DFT results

[r2SCAN ΔSCF on r2SCAN+rVV10 geometries] amino-functionalized (001) facet of monoclinic-phase HfO₂, carrying 3.8 NH₂ bridges and 3.8 OH bridges per nm², C atom (in C6O6W; bonded to O and W, and to N of the surface) of reacted W(CO)6 (turned into C6H2NO6W (with NH2 from the slab, on Hf)), coverage 0.95 per nm² (remark: its lab check passed, but had no case like this; the surface is metastable, as it has a lower form; other products may be lower; less sure, as electrons probably drifted into a level that the hole pulls down): C 1s binding energy (referenced to the vacuum level of the adsorbate-free surface, calibrated to one measured line) = 291.40 eV
[PBEsol ΔSCF on r2SCAN+rVV10 geometries] low-cristobalite SiO₂ (101) facet carrying trimethylsilyloxy groups at 2.4/nm² and OH at 2.4/nm², C atom (in a molecule with no bond to the surface; bonded to 2 H, C and P) of intact adsorbed BuPO3H2, coverage 0.61 per nm² (remark: its lab check passed, but had no case like this; one of several forms of this termination): C 1s binding energy (referenced to the vacuum level of the adsorbate-free surface, calibrated to one measured line) = 289.98 eV